Computed values

Task: estimate the result of a collision-limit estimate on CCSD(T)//PBE0-D3(BJ) for the gas-phase reaction Sr(OAc)2 → Sr(OAc) + OAc (remark: not checked against measurements; the program warned about an electronic state).
Answer: log10 of an upper bound on the high-pressure rate constant in s⁻¹ at 200 °C -40.1, log10 of an upper bound on the high-pressure rate constant in s⁻¹ at 300 °C -29.7 and log10 of an upper bound on the high-pressure rate constant in s⁻¹ at 400 °C -22.4

Task: estimate the r²SCAN on HSE06 geometries result for a nearest-neighbor $\mathrm{Sc_{Si}}$–$\mathrm{Ti_{Si}}$ pair in 4H-SiC (4H polytype, charge 0, spin 1/2, on the quasi-cubic site of Si and the quasi-cubic site of Si, about C1 symmetry, nucleus: Si with 4 C at 1.86 to 1.88 Å, 1.86 Å from the atom with the most spin, mean of 2 alike).
Answer: spin density integrated over the atom's Voronoi cell 0.000 electrons

Task: estimate the PBEsol on r²SCAN geometries result for the recoil ejection of ZnCl from the surface of a-InGaZnO$_{4}$ with OH (reconstructed) + 3.4 HCl nm⁻² (kick along the outward normal to the group ZnCl as a whole, which has 2 Zn-O bonds to the surface and whose Zn lies 1.08 Å below the highest atom, 1.16 nm² cell at 0 K) (remark: not checked against measurements; a learned potential made the glass).
Answer: unrelaxed removal energy of neutral ZnCl (all atoms fixed) 5.96 eV

Task: estimate the ωB97X-D3(BJ) result for the insertion reaction SiCl$_{4}$ + GeH$_{2}$ → GeH$_{2}$ClSiCl$_{3}$ in the gas phase.
Answer: ΔS‡(298 K, 1 bar) relative to separated reactants on the singlet surface -147.2 J/(mol K) and ΔZPE‡ (singlet, relative to separated reactants) 8.3 kJ mol⁻¹

Q: What does LAK on r²SCAN geometries give for an In atom (bonded to 5 O; 3.11 Å from the defect) at interstitial H (charge -1; as a hydroxyl; nearest metals In at 2.3 Å, In at 2.7 Å, In at 2.7 Å, In at 2.8 Å and In at 3.1 Å) in amorphous-phase In$_{2}$O$_{3}$ (remark: such values missed their lab check, which had only other elements; a learned potential made the glass; it may ionize in a larger cell; metals trap two of the electrons, and in HSE06 such forms are almost never as stable as charge +1; includes a lasting rearrangement of the glass)?
A: The ¹¹⁵In NMR quadrupolar coupling parameter C_Q is 109 MHz.

Task: estimate the PBEsol ΔSCF on HSE06 geometries result for an O atom (bonded to 2 Si at 1.65 to 1.66 Å with an angle of 144°; 3.3 Å from the defect's centre; 2.8 Å into the amorphous SiO2 from the SiO2/HfO2 interface nearest the channel's lower face) at a Si dangling bond (backed by two Ge and one Si) with added S (charge -1; 0.2 Å into the Si0.75Ge0.25 from the Si0.75Ge0.25/SiO2 interface at the channel's lower face) in a stack of HfO$_{2}$/SiO$_{2}$ dielectric stack on the (001) surface of Si$_{0.75}$Ge$_{0.25}$ constrained in plane to the Si lattice constant (remark: atoms' shifts narrowly missed their lab check; one small model of the interface; the alloy is an ordered stand-in).
Answer: O 1s core-level shift (CLS) referenced to the same atom in the defect-free cell -0.51 eV, O 1s initial-state shift referenced to the same atom without the defect -0.36 eV and final-state relaxation contribution to the O 1s BE shift vs. the same atom with no defect -0.15 eV

Q: What does vdW-DF2 give for HBr on unpassivated ZrN(100) (coverage 0.73 per nm², reacted: split into Br (on Zr) and H (on Zr), 1 Br-H bond opened)?
A: The shortest Br(adsorbate)-Zr(surface) bond length is 2.70 Å.

Q: What does HSE06 give for $\mathrm{Pd_{Ti}}$ in O6 Pb2 Ti1 Zr1 [R3m, No. 160] (remark: a charge may not be stable; a further charge may be stable)?
A: The highest stable charge q is 0.00 e.

Task: estimate the HSE06 ΔSCF on r²SCAN+rVV10 geometries result for a surface Zn atom (bonded to 4 O; 1.3 Å below the adsorbate-free surface's top heavy atom) beside intact adsorbed SiH4 on hydroxylated wurtzite ZnO(0001), with 5.6 bridging OH per nm² (coverage 0.92 per nm²) (remark: its lab check passed, but had no case like this; the slab has an unscreened polarization field; the slab's own field lowers the top's lines by roughly 0.2 eV against the substrate's; at best metastable, as a reacted form is lower; a bond of the surface opens).
Answer: Zn 2p3/2 binding energy shift relative to the substrate peak 0.46 eV

Task: estimate the HSE06 ΔSCF on r²SCAN+rVV10 geometries result for a surface Si atom (bonded to 3 Si, and to C of the adsorbate; 0.4 Å below the adsorbate-free surface's top heavy atom; one of 2 alike) beside the adsorbed product of the step MgCp2 → Mg(C5H5)* + C5H5* on unpassivated silicon (100) in the p(2×2) tilted-dimer structure (coverage 0.85 per nm²) (remark: its lab check passed, but had no case like this; the product may have lower forms).
Answer: BE(Si 2p3/2) relative to E$_{vac}$ of the surface prior to adsorption (single-line experimental calibration) 104.98 eV and Si 2p3/2 binding energy shift relative to the substrate peak 0.69 eV

Task: estimate the r²SCAN+rVV10 result for zinc blende AlN with Ga on 12.5% of the cation sites and Gd on 12.5% of the cation sites (stress-free, one quasi-random Al36Ga6Gd6N48 cell).
Answer: volume per cation site 22.72 Å^3

Q: What does r2SCAN give for $\mathrm{Cl_{i}}$ diffusion in B2 Hf1 [P6/mmm, No. 191] (remark: not checked against measurements)?
A: The migration energy for three-dimensional diffusion excluding zero-point energy is 1.10 eV and the ZPE-corrected migration barrier for 3D diffusion is 1.07 eV.

Q: What does ωB97M-V/C-PCM//B3LYP-D4 give for the aqueous cleavage of the Si-N bond of SiF3-NHSi(CH3)3 (a cluster model of SiCN) by H3PO4 (3 further explicit waters, etchant at 1 mol/L, associative path) (remark: this method missed its lab check; the change with temperature is unreliable; rough, as its top isn't a saddle; ωB97M-V's Si-N barriers are far below those from measured etch rates)?
A: The log₁₀(k$_{TST}$/s⁻¹) per bond (80 °C, [etchant] = 1 M) is 2.9 and the log₁₀(k$_{TST}$/s⁻¹) per bond (160 °C, [etchant] = 1 M) is 5.0.

Q: What does r2SCAN give for an O atom (bonded to 1 In and 3 Ga; 3.52 Å from the defect) at an O vacancy (charge 0; the missing O was bonded to 2 Ga; nearest metals Ga at 1.6 Å, Ga at 1.7 Å, Ga at 2.6 Å, In at 3.3 Å and In at 3.5 Å) in amorphous ternary oxide containing indium and gallium in a mole ratio of 1 to 2 (remark: such values missed their lab check; a learned potential made the glass)?
A: The ¹⁷O quadrupolar coupling constant C_Q is 2.73 MHz and the electric field gradient asymmetry parameter is 0.62.

Q: What does optB88-vdW//rev-vdW-DF2 give for the reaction MoCl5* + SiCl3* → MoCl4* + SiCl4* on Si-terminated hexagonal MoSi2(10-11) (remark: this method puts whole depositions too far uphill; the surface itself rearranges)?
A: The energy change of the surface reaction, each species adsorbed on its own is 0.20 eV.

Q: What does HSE06 on r²SCAN geometries give for an O atom (bonded to 3 Ga at 1.87 to 2.05 Å) in amorphous ternary oxide containing indium and gallium in a mole ratio of 1 to 5 (defect-free, quenched sample 8) (remark: such values missed their lab check; a learned potential made the glass)?
A: The ¹⁷O quadrupolar coupling constant C_Q is 5.00 MHz.

Task: estimate the LDA result for anatase TiO$_{2}$ co-doped with 1 Y and 1 V on Ti sites per 16 formula units (lowest arrangement found, stress-free) (remark: the same calculation in r2SCAN+rVV10 missed its lab check; the rutile cell can't hold a distortion that may lower it; these methods wrongly put other TiO2 phases below rutile).
Answer: total-energy difference (this phase minus rutile) -19.5 meV per formula unit

Q: What does HSE06 ΔSCF on r²SCAN+rVV10 geometries give for a Si atom (in HISi; bonded to H and I, and to 2 O of the surface) of reacted SiH2I2 (split into H3IO2Si (with H2O2 from the slab, with no bond to the surface), H (on Ge) and I (on Ge)) on germanium (100) surface (2×1) whose dimers each carry one hydrogen atom and one OH group, with all the groups on the same side of the row (coverage 0.78 per nm²) (remark: its lab check passed, but had no case like this; other products may be lower)?
A: The BE(Si 2p3/2) relative to E$_{vac}$ of the surface prior to adsorption (single-line experimental calibration) is 106.93 eV.

Task: estimate the RPBE//rev-vdW-DF2 result for the reaction cyclo[C(CH3)(O)CHCHCHCH]* → cyclo[C(CH3)(O)CHCCHCH]* + H* on Rh(100) (remark: not checked against measurements).
Answer: energy change of the surface reaction, each species adsorbed on its own 0.58 eV

Q: What does r2SCAN give for an O atom (bonded to 2 In and 2 Zn; 2.85 Å from the defect) at an O vacancy (charge 0; the missing O was bonded to 4 Zn; nearest metals Zn at 1.6 Å, Zn at 1.7 Å, Zn at 1.8 Å, Zn at 2.5 Å and In at 3.0 Å) in amorphous ternary oxide containing indium and zinc in a mole ratio of 1 to 5 (remark: such values missed their lab check; a learned potential made the glass; it may ionize in a larger cell)?
A: The ¹⁷O quadrupolar coupling constant C_Q is 2.74 MHz and the electric field gradient asymmetry parameter is 0.80.

Task: estimate the optB88-vdW//rev-vdW-DF2 result for (CH3)2NNH2 adsorbed on Ir(111) precovered with 2.5 Me-amd per nm² (1.61 nm² cell, Me-amd: N,N'-dimethylacetamidinate) (remark: the same calculation in rev-vdW-DF2 missed its lab check on clean surfaces; the clean surface's cell may differ in width).
Answer: adsorption energy penalty vs. the clean surface (positive = weaker binding) 0.69 eV

Q: What does transition-state theory with Eckart tunneling on r²SCAN-D4//ωB97X-D3(BJ) give for the gas-phase protolysis Pt(CH3)3Cp + HBr → Pt(CH3)3Br + CpH (remark: the same calculation in ωB97M-V missed its lab check on rates)?
A: The log10 k at 100 °C (high-pressure limit, k in cm³ molecule⁻¹ s⁻¹) is -21.4, the log10 k at 200 °C (high-pressure limit, k in cm³ molecule⁻¹ s⁻¹) is -19.8, the log10 k at 300 °C (high-pressure limit, k in cm³ molecule⁻¹ s⁻¹) is -18.6 and the log10 k at 400 °C (high-pressure limit, k in cm³ molecule⁻¹ s⁻¹) is -17.8.

Q: What does HSE06 give for a nearest-neighbor $\mathrm{B_{In}}$–$\mathrm{H_{i}}$ pair in zinc blende InP (charge 0, spin 1/2, about C3v symmetry, nucleus: In with 4 P at 2.56 to 2.57 Å, 10.76 Å from the atom with the most spin, mean of 3 alike) (remark: this charge is never the stable one)?
A: The spin density integrated over the atom's Voronoi cell is 0.001 electrons.

Q: What does RPBE//rev-vdW-DF2 give for HCOOH(ads) → HCO(ads) + OH(ads) on O-covered Ru(0001), initial O coverage 5.9 atoms nm⁻² (1.02 nm² cell) (remark: not checked against measurements)?
A: The energy change of the surface reaction, each species adsorbed on its own is 0.49 eV.

Q: What does r²SCAN+rVV10 give for the band of the N-H stretch of NH bonded to N and Ru (one mode per cell) at the reacting site after the step O-Ru(EtCp)* + N2H4 → O-Ru(NHNH2)* + EtCpH (earlier: Ru(EtCp)(dmpd) binds at O-H and loses dmpd as Hdmpd; dmpd = 2,4-dimethylpentadienyl) on α-cristobalite SiO2(101) with 4.9 single silanols per nm² (1.6 nm² cell) (remark: the product may have lower forms)?
A: The d$_{avg}$ of the bonds involved in the stretching mode is 1.022 Å and the Cartesian IFC between the bonded atoms in the bond direction is 38.5 eV/Å².

Q: What does HISS give for a vacancy on the Si site near the interface of SiO$_{2}$ and relaxed Si$_{0.25}$Ge$_{0.75}$ (001) (8.0 Å into the Si0.25Ge0.75 from interface 1, at a site bonded to 3 Ge + 1 Si, Fermi level at the VBM of Si0.25Ge0.75, against Si) (remark: one site in one model; includes a wider rearrangement of the stack; not checked against measurements)?
A: The E$_{f}$ (q = -4) is 7.37 eV.

Task: estimate the HSE06 result for $\mathrm{Co_{Ti}}$ in rutile TiO$_{2}$ [P4$_{2}$/mnm, No. 136] (charge +1, spin 1, about C1 symmetry, nucleus: O with 1 Co at 1.81 Å and 2 Ti at 2.21 to 2.23 Å, with the most spin, mean of 2 alike) (remark: this charge is never the stable one).
Answer: ¹⁷O principal hyperfine coupling constant (smallest in magnitude) 28.9 MHz, intermediate-magnitude principal value of the ¹⁷O hyperfine tensor 33.5 MHz, oxygen-17 hyperfine interaction tensor eigenvalue farthest from zero -147 MHz and core spin-polarisation contribution to A$_{iso}$(¹⁷O) 52.6 MHz

Q: What does HSE06 give for $\mathrm{B_{Sb}}$ in Al2 As1 Sb1 [P-4m2, No. 115] (an ordered alloy, with the pure elements as reservoirs) (remark: not converged with the cell's size; not checked against measurements)?
A: The defect formation energy at the valence band maximum (q = -1) is 3.36 eV.

Q: What does LC-ωPBE-D3(BJ)/SMD//B3LYP-D4 give for Al–N bond cleavage in AlF$_{2}$(H$_{2}$O)-NHAl(OH)$_{2}$(H$_{2}$O) (a cluster model of AlN) by H$_{3}$PO$_{4}$ in aqueous solution (3 further explicit waters, etchant at 1 mol/L, a path on which the metal first binds the new group) (remark: this method missed its lab check; the change with temperature is unreliable; rough, as its top isn't a saddle; the metal has fewer neighbors than in many solids, so may react far more easily than its film; the metal may hold too few waters; ωB97M-V's barriers on metals are below measured ones; forms with a further bridge, which can be much lower, were left out)?
A: The log₁₀(k$_{TST}$/s⁻¹) per bond (80 °C, [etchant] = 1 M) is 4.3 and the log₁₀(k$_{TST}$/s⁻¹) per bond (160 °C, [etchant] = 1 M) is 6.2.

Task: estimate the r2SCAN result for a nearest-neighbor $\mathrm{B_{Ga}}$–$\mathrm{Ga_{i}}$ pair in α-GaN (charge +1, Cs symmetry, local vibrational mode: the highest of 2, mainly a stretch of N-B).
Answer: harm. freq. 1804 1/cm, mode wavenumber in the harmonic approximation (defect B as B-10 rather than B-11) 1859 1/cm and harmonic frequency ω with nitrogen-15 substituted for one nitrogen-14 atom at a distance of 1.27 Å from the defect's boron 1781 1/cm

Q: What does HSE06 give for vanadium substituting for germanium in rutile GeO$_{2}$ [P4$_{2}$/mnm, No. 136] (in its lowest form at each charge) (remark: the supercell may bias an open shell's anisotropy; not checked against measurements)?
A: The ε(0/-1) − E$_{VBM}$ at ΔV/V = -1.5% (hydrostatic) is 2.782 eV, the ε(0/-1) − E$_{VBM}$ at ΔV/V = +1.5% (hydrostatic) is 2.636 eV, the (0/-1) charge transition level above the VBM at -2% biaxial strain in the (001) plane is 2.846 eV, the (0/-1) charge transition level above the VBM at +2% biaxial strain in the (001) plane is 2.612 eV, the thermodynamic transition level ε(0/-1) relative to the valence band maximum, uniaxial stress along [100] giving -1% strain is 2.730 eV and the thermodynamic transition level ε(0/-1) relative to the valence band maximum, uniaxial stress along [100] giving +1% strain is 2.697 eV.

Q: What does one-shot HSE06 on r²SCAN+rVV10 orbitals and geometries give for a vacuum-separated HfO$_{2}$ (101) slab containing 5 cation planes and constructed from the tetragonal structure (space group P42/nmc) (indexed on a 3.6 × 3.6 × 5.2 Å cell, with 4 × (O added as a peroxide) on each face per 45 Å² cell) (remark: not checked against measurements; it may have no barrier to the lower form; only metastable; the k-mesh can miss a band edge)?
A: The bulk-referenced electron affinity (average of the two surfaces) is 2.58 eV.